crystal  space group  case  method  remark  result
Si(111) slab with a single H atom adsorbed on every top-layer atom  -  band of the antisymmetric Mo-O stretch of O bonded to Mo (one mode per cell) at the reacting site after the step Si-H* + MoO2Cl2 → Si-MoO2Cl* + HCl, A_cell = 1.2 nm²  r2SCAN+rVV10  the product may have lower forms  harmonic vibrational wavenumber ν̃ 975 cm^-1; harmonic freq. (deuterated, H → D) 975 cm^-1
Sr2Nb5O9  P4/mmm  structure optimized with r2SCAN  DFT-r2SCAN  -  ⟨vF⟩ 5.82 ×10⁵ m/s
dissociative electron capture by gaseous InH2(PH3) to form the InH2⁻ anion and neutral PH3  -  -  CCSD(T)//ωB97X-D3(BJ)  not checked against measurements  thermochemical threshold Eth(0 K) -1.09 eV
gas-phase dissociative ionization e⁻ + WCp(CO)2(NO) → WCp(CO)(NO) + CO⁺ + 2 e⁻  -  -  B2GP-PLYP-D3(BJ)//ωB97X-D3(BJ)  not checked against measurements; a ground state's spin is unsure  thermochemical threshold Eth(0 K) 16.79 eV
OH-terminated amorphous TiO2 (4.1 OH nm⁻²)  -  reaction O-H* + HfCl4 → O-HfCl3* + HCl at a full inhibitor layer of pyridine (bound by pyridine + H* → C5H6N*; 1.4 per nm²), slab cell with a surface area of 1.46 nm²  optB88-vdW//r2SCAN+rVV10  not checked against measurements; from a constrained structure, not a true saddle; includes a rearrangement of the surface; one patch of a glass that a learned potential made; the reference layer relaxed to a lower form  transition-state energy relative to the separated reactants -1.19 eV; ΔE‡ (from the adsorbed state) 0.43 eV; ETS(inhibited) − ETS(uninhibited), each at its best site 0.20 eV
a-In-Ga-O (cation ratio In:Ga = 1:1)  -  O atom (bonded to 3 In and 1 Ga at 2.09 to 2.32 Å), melt-quench model no. 2, without defects  LAK on r2SCAN geometries  such values missed their lab check; a learned potential made the glass  ¹⁷O QCC (C_Q) -1.79 MHz
gas-phase reaction InCl2(Me-amd) → InCl2 + Me-amd  -  Me-amd: N,N'-dimethylacetamidinato  PBE0-D3(BJ)  not checked against measurements  reaction enthalpy for bond cleavage at 298 K 323.8 kJ/mol; ΔS_rxn at 298 K and 1 bar 179 J/(mol K)
silicon nitride wet-etch step in which aqueous H3O⁺ breaks the Si-N bond of the model cluster SiF3-NH2 by acid hydrolysis  -  extra explicit waters: 3, etchant: 1 M, mechanism: associative  ωB97M-V/SMD//B3LYP-D4  this method missed its lab check; probably too high, as the hydronium must stay beside the bond  electronic energy of the fourth transition state relative to the separated reactants (Si-N breaks and 3 H transfers) -40.9 kJ/mol; Eel(product complex) − Eel(separated reactants) -134.1 kJ/mol
substitutional nitrogen impurity (N_O) in an amorphous oxide of In and Zn in the atomic ratio 2:1  -  at an O site with original bond lengths of 2.09, 2.22 and 2.25 Å (In–O) and 2.47 Å (Zn–O)  HSE06 (relaxed in HSE06)  a learned potential made the glass; not checked against measurements, and a related check on crystals missed; one site in one model  transition level ε(+/0) measured down from the CBM -1.05 eV; transition level ε(+/0) measured from the VBM 2.99 eV
a-In-Zn-O (cation ratio In:Zn = 1:3)  -  O atom (neighbours Zn at 1.99 Å (which has 4 O), In at 2.06 Å (4 O), In at 2.18 Å (5 O), In at 2.44 Å (5 O); 2.7 Å from the defect) at an O vacancy (charge 0; the missing O was bonded to 2 In and 1 Zn; nearest metals Zn at 1.6 Å, In at 1.9 Å, In at 2.3 Å, Zn at 2.7 Å and Zn at 3.1 Å), smeared by 1 eV, energy axis anchored to the peak position measured for ZnO  LAK with a full core hole on r2SCAN geometries  not checked against measurements; a learned potential made the glass; it may ionize in a larger cell  absorption cross-section at the only O K-edge peak 1.07 Mb
dissociative electron capture by gaseous FeI2(CO)3 to form the FeI2(CO)2⁻ anion and neutral CO  -  -  B2GP-PLYP-D3(BJ)//ωB97X-D3(BJ)  not checked against measurements; a ground state's spin is unsure; spin-contaminated  thermochemical threshold Eth(0 K) -2.40 eV
outward diffusion of N at the Rh(111) surface  -  1.8 N atoms/nm², from its most stable site up to 2.15 Å deep to that on the surface  BEEF-vdW on rescaled rev-vdW-DF2 geometries  -  overall barrier height excluding zero-point energy 0.08 eV
gaseous Rh(CO)4⁻  -  singlet, anion of: tetracarbonylrhodium  ωB97X-D3(BJ)  -  E_ZPE 0.841 eV
gaseous MnMe(CO)2  -  name: dicarbonyl(methyl)manganese  ωB97X-D3(BJ)  -  Hirshfeld charge q(Mn) 0.29 e; methyl ligand Hirshfeld charge q(Me) -0.28 e; net charge on each carbonyl ligand from Hirshfeld population analysis 0.00 e; Hirshfeld spin on Mn 4.08; methyl Hirshfeld spin population 0.06; spin population per CO ligand (Hirshfeld) -0.07
monoclinic HfO2  P21/c  Sn on Hf's site next to a vacancy of O, on the O site with 3 Hf neighbours at a mean 2.08 Å, net spin 0 μB at charge +2 and 1 μB at charge +1, in a metastable form at charge +1  HISS  one charge is never the lowest (negative U); the host also self-traps holes; such values missed their lab check  free-to-bound emission linewidth at 0 K (hole capture in charge state +1) 0.58 eV
low-density non-crystalline InGaZnO4 (mass density 4.75 g/cm³)  -  In atom (bonded to 4 O; to 5 O without the defect; 2.51 Å from the defect) at an O vacancy holding one H (charge +1; as H on metal; the missing O was bonded to 2 In and 1 Zn; nearest metals In at 2.1 Å, Zn at 2.5 Å, In at 2.6 Å, Zn at 2.9 Å and Zn at 3.7 Å)  HSE06 on r2SCAN geometries  such values missed their lab check, which had only other elements; a learned potential made the glass  ¹¹⁵In quadrupolar coupling constant C_Q -356 MHz
the gas-phase reaction RhCp(CO)(SMe2) → RhCp(CO) + Me2S  -  -  a collision-limit estimate on ωB97M(2)//PBE0-D3(BJ)  not checked against measurements; a ground state's spin is unsure  common logarithm of an upper bound on the high-pressure-limit rate constant in s⁻¹ at 200 °C -1.5; common logarithm of an upper bound on the high-pressure-limit rate constant in s⁻¹ at 300 °C 2.1; common logarithm of an upper bound on the high-pressure-limit rate constant in s⁻¹ at 400 °C 4.6
Al  Fm-3m  free-standing (100) slab, 1.2 nm thick,, at 300 K, for charge transport in the [011] direction in a slab of 6 atomic planes  DFT-r2SCAN  not checked against measurements  ballistic conductance per unit width G/W 20.6 G₀/nm; specific ballistic conductance Gb/A 1.34 ×10¹⁵ S/m²; ratio of ballistic conductance per cross-sectional area to that of the bulk 0.973; fraction of bulk conductivity at the same constant scattering time 0.920
gas-phase dissociative electron attachment e⁻ + SnCl2(OiPr) → SnCl2⁻ + OiPr  -  -  r2SCAN-D4//ωB97X-D3(BJ)  not checked against measurements  thermochemical threshold Eth(0 K) -0.21 eV
amorphous 5:1:6 indium-gallium-zinc oxide  -  O atom (bonded to 2 In and 2 Zn; 3.47 Å from the defect) at interstitial H (charge -1; as H on metal; nearest metals Zn at 1.7 Å, Zn at 1.8 Å, In at 2.6 Å, In at 2.9 Å and Ga at 3.0 Å)  DFT-r2SCAN  not checked against measurements; a learned potential made the glass; usually not the lowest form at this charge; without the cell's charged background, about 0.2 eV higher per unit of positive charge; with the core hole its sign may differ  initial-state O 1s core-level binding energy shift relative to the O average in the defect-free film 0.04 eV; O 1s BE shift (initial state only, same atom, defective minus pristine) 0.15 eV
reaction [Cu(H2O)4]⁺ + NCS⁻ ⇌ [Cu(NCS)(H2O)3] + H2O in water  -  ligand, in any protonation state: thiocyanate  ωB97M-V/C-PCM//B3LYP-D4 with no outer waters  the same calculation in ωB97M-V/SMD missed its lab check  log10 of the complex formation constant at 25 °C 7.3
reaction CH3C(CH2)C(CH3)CH3* → dmbd* + H* on Ru(10-15)  -  dmbd: 2,3-dimethylbutadiene  harmonic transition-state theory on r2SCAN+rVV10//rev-vdW-DF2  the same calculation in rev-vdW-DF2 missed its lab check on barriers  log10 k_fwd (s⁻¹) at 200 °C 12.8; log10 k_fwd (s⁻¹) at 300 °C 12.9; log10 k_fwd (s⁻¹) at 400 °C 12.9; log10 of the reverse rate constant in s⁻¹ at 300 °C, per site at unit coverages 6.4
hexagonal BN  -  interstitial W atom  DFT-HSE06  a lower state may be missing; this method missed its lab check on levels  0–0 transition energy for hole capture starting from charge state 0 2.79 eV; Franck–Condon relaxation energy on hole trapping by the 0 charge state 0.30 eV; mean energy of the phonons coupled to hole capture by a centre of charge 0 130 meV; Huang–Rhys factor S (lower bound, hole capture, q = 0) 2.3; classical energy barrier for hole capture by multiphonon emission at charge 0 5.16 eV; emission peak energy for radiative hole capture in charge state 0 2.49 eV
amorphous 2:1:1 indium-gallium-zinc oxide  -  In atom (neighbours O at 2.06, 2.09, 2.13, 2.23 and 2.26 Å; nearest metal Ga at 3.04 Å; 2.41 Å from the defect) at an O vacancy (charge +1; the missing O was bonded to 3 In and 1 Zn; nearest metals In at 1.9 Å, Zn at 2.2 Å, In at 2.3 Å, In at 2.4 Å and Ga at 3.3 Å)  HSE06 on r2SCAN geometries  a learned potential made the glass; this form is never the stable one in HSE06  s-projected atomic spin population (PAW sphere) 0.021 electrons; p spin population ρp inside the atom's PAW sphere 0.018 electrons; atomic d spin population ρd within the PAW radius 0.011 electrons